First-principles data

interstitial H in the near-interface region of a pseudomorphic Al₀.₂₅Ga₀.₇₅N/GaN(0001) heterostructure, 5.3 Å into the GaN from interface 1, the Ga face, (0001), of GaN against Al0.25Ga0.75N, bonded to 1 N at charge +1, bonded to 3 Ga at charge -1
functional: HSE06
remark: one site in one model; shallow levels aren't counted
stable charge state at the VBM of GaN: 1 e
stable charge state at the CBM of GaN: -1 e

N vacancy near the interface of pseudomorphic Al₀.₅Ga₀.₅N on GaN(0001), 6.2 Å into the GaN from interface 2, the N face, (000-1), of GaN against Al0.5Ga0.5N, at a site bonded to 4 Ga
functional: HISS
remark: one site in one model; shallow levels aren't counted
stable charge state at the VBM of GaN: 3 e
stable charge state at the CBM of GaN: -1 e

missing N atom near the interface of a SiO₂ film on GaN(11̄00), 6.2 Å into the GaN from interface 2, at a site bonded to 4 Ga
functional: HISS
remark: one site in one model; shallow levels aren't counted
stable charge state at the VBM of GaN: 3 e
stable charge state at the CBM of GaN: -1 e

Si dangling bond back-bonded to three N atoms near the interface of Si₃N₄ on the polar faces of GaN, 1.0 Å into the amorphous Si3N4 from interface 2, the N face, (000-1), of GaN against Si3N4
functional: HISS
remark: one site in one model; shallow levels aren't counted
stable charge state at the VBM of GaN: 1 e
stable charge state at the CBM of GaN: -1 e